Computed values

- La4Se7S [P1]: r2SCAN+rVV10 energy of formation -2.1 eV per atom
- CaCo3Si2 [Imma]: DFT-r2SCAN largest atomic moment 0.94 μB, magnetisation 0.00 T, size of the spin polarisation at Fermi level 0.00 %, lead of parallel spins over the best other order -25 meV per magnetic atom
- LuRh3B [Pm-3m]: DFT-r2SCAN bulk modulus 203 GPa
- ordered CsSe0.5S0.5 [P21/c]: DFT-r2SCAN energy of formation -1.1 eV per atom
- BaCuSeF [P4/nmm]: r2SCAN+rVV10 density 6.19 g/cm³, energy above competing phases -31 meV/atom, cohesive energy 4.76 eV/atom
- lanthanum triiodide [Cmcm], (0 1 0) surface plane: r2SCAN+rVV10 surface energy 0.1 J/m²
- InAs2Te [P4/mmm]: r2SCAN+rVV10 volume 24 Å³ per atom
- ordered BeGe0.5Si0.5P2 [I-4]: the study of doping limits (r2SCAN, against HSE06's band edges) n-type doping limit below the conduction-band bottom -0.36 eV, p-type doping limit above the valence-band top -0.08 eV, higher doping limit -0.08 eV
- K2SnSe3 [P-1]: DFT-HSE06 computed band gap 2.6 eV
- antiperovskite Ca3GeN, (3 1 0) surface plane: DFT-r2SCAN surface energy 0.9 J/m²
- hafnium diarsenide [Pnma], (2 1 0) surface plane: DFT-r2SCAN work function 4.6 eV
- Sm2Rh3Ge [R-3m], (01-12) surface plane: RPBE adsorption energy of N by RPBE -0.58 eV
- Ti9C2N4 [P-3c1], (01-14) surface plane: DFT-PBEsol work function 3.0 eV
- Li2MgGe [F-43m], (311) surface: r2SCAN+rVV10 (remark: perhaps lowered by a distortion) surface energy 0.9 J/m²
- Ag18CuN6Se5O18 [P3]: DFT-r2SCAN (remark: the magnetic order is undecided) net moment 0.1 μB per atom
- NpNi4As2 [P42/mnm], (2 1 1) surface plane: RPBE adsorption energy of O by RPBE -0.964 eV, adsorption energy of OOH by RPBE 2.45 eV, adsorption energy of O less that of OOH by RPBE -3.41 eV